Experimentally, SrC2 (I4/mmm) has a = 4.12, c = 6.72 Å (CaC2 type).
Q: What does PBE0 give for tetragonal strontium dicarbide?
A: The lattice constant a is 4.107 Å and the lattice constant c is 6.788 Å.

Task: estimate the HSE06 result for cubic cobalt(II,III) sulfide (Fd$\bar{3}$m) (remark: in its own antiferromagnetic order).
Answer: magnetic moment 0.00 μB/atom